Task: estimate the ωB97M-V/SMD//B3LYP-D4 result for the aqueous cleavage of the Sc-O bond of Sc(OH)F(H2O)-OSc(OH)2(H2O) (a cluster model of Sc2O3) by HF2⁻ (3 further explicit waters, etchant at 1 mol/L, a path on which the metal first binds the new group) (remark: this method missed its lab check; the change with temperature is unreliable; the metal has fewer neighbors than in many solids, so may react far more easily than its film; the metal may hold too few waters; ωB97M-V's barriers on metals are below measured ones; forms with a further bridge, which can be much lower, were left out).
Answer: activation free energy at 80 °C (largest rise from the reactants or any earlier minimum) 56.9 kJ mol⁻¹ and base-10 logarithm of the per-bond Eyring rate in s⁻¹ at 80 °C and an etchant concentration of 1 mol L⁻¹ 4.4

Q: What does ωB97M-V//ωB97X-D3(BJ) give for AlH₂(AsH₃)⁺ → H⁺ + AlH(AsH₃) in the gas phase (remark: not checked against measurements)?
A: The D(0 K) is 9.79 eV.

Task: estimate the LAK ΔSCF on r2SCAN geometries result for an O atom (neighbours Zn at 2.03 Å (which has 5 O), In at 2.16 Å (5 O), Zn at 2.17 Å (5 O), In at 2.27 Å (5 O); 2.69 Å from the defect) at interstitial H (charge -1; as H on metal; nearest metals In at 1.9 Å, In at 2.0 Å, Zn at 3.3 Å, Zn at 3.3 Å and Ga at 3.3 Å) in InGaZnO₄ (amorphous) (remark: not checked against measurements; a learned potential made the glass; usually not the lowest form at this charge; without the cell's charged background, about 0.2 eV higher per unit of positive charge).
Answer: O 1s core-level binding energy shift relative to the O average in the defect-free film -0.92 eV

Q: What does RPBE give for one copper adatom on a 1×1 commensurate iridium overlayer two atomic layers thick on Ru(0001) (remark: not checked against measurements; the added element's arrangement is assumed)?
A: The lowest hopping diffusion barrier is 0.133 eV.